fcc Cu(100)/stannite-type Ag2ZnSnS4(001) interface by r2SCAN+rVV10 -> shortest interatomic distance across the interface 2.24 angstrom, interface dipole 0.0519 eV